Calculated properties

Co5 O15 Sr6 [C2] / r2SCAN+U / theoretical min. direct gap 1.26 eV
Cl2 Pd1 Se2 [C2/m] / r2SCAN+rVV10 / b-axis hole effective mass 0.17 m_0 / effective mass of holes at 2° to the c-axis 0.53 m_0 / hole effective mass m_h* at 2° from the (100) normal 1.8 m_0